Simulation summary

* CuIn2SbF14 (P-1): HSE06+D3 energy of formation -2.23 eV per atom
* monoclinic NaTeO3F (#14): r2SCAN+rVV10 energy of formation -1.65 eV per atom
* monoclinic NaBeSi3P5 (#15): r2SCAN+rVV10 energy of formation -0.39 eV per atom
* cubic LuSc2WRu4 (#227): r2SCAN energy of formation -0.50 eV per atom
* rhombohedral NiCr3Ru4(BO3)8 (#148): r2SCAN+U energy of formation -2.11 eV per atom
* tetragonal AlAs (#136): r2SCAN+rVV10 energy of formation -0.53 eV per atom [measured: AlAs (F-43m): formation enthalpy = -116.3 kJ/mol (298.15 K)]
* hexagonal CsSc12Te15 (#189): r2SCAN+rVV10 energy of formation -1.41 eV per atom
* hexagonal HoErOs4 (#186): r2SCAN+rVV10 energy of formation -0.39 eV per atom